- P2 Pd4 Sr1 [#136]: DFT (r2SCAN) critical temperature for superconductivity with Coulomb parameter μ* = 0.10 0.94 K, critical temperature for superconductivity with Coulomb parameter μ* = 0.16 0.20 K
- NiAs-type NiBi [#194]: DFT (r2SCAN) critical temperature for superconductivity with Coulomb parameter μ* = 0.10 0.23 K, critical temperature for superconductivity with Coulomb parameter μ* = 0.16 0.00 K
- Au5 Sr1 [#191]: PBEsol+SOC critical temperature for superconductivity with Coulomb parameter μ* = 0.10 0.15 K, critical temperature for superconductivity with Coulomb parameter μ* = 0.16 0.00 K
- Ge1 In2 La1 [#99]: DFT (r2SCAN) critical temperature for superconductivity with Coulomb parameter μ* = 0.10 0.20 K, critical temperature for superconductivity with Coulomb parameter μ* = 0.16 0.00 K
- InSb-IV [#63]: DFT (r2SCAN) critical temperature for superconductivity with Coulomb parameter μ* = 0.10 4.9 K, critical temperature for superconductivity with Coulomb parameter μ* = 0.16 3.1 K
- Au1 Y1 [#63]: PBEsol+SOC critical temperature for superconductivity with Coulomb parameter μ* = 0.10 0.14 K, critical temperature for superconductivity with Coulomb parameter μ* = 0.16 0.00 K
- Ag1 Cu3 [#123]: DFT (r2SCAN) critical temperature for superconductivity with Coulomb parameter μ* = 0.10 0.00 K, critical temperature for superconductivity with Coulomb parameter μ* = 0.16 0.00 K
- γ-Cu$_5$Zn$_8$: DFT (r2SCAN) critical temperature for superconductivity with Coulomb parameter μ* = 0.10 0.00 K, critical temperature for superconductivity with Coulomb parameter μ* = 0.16 0.00 K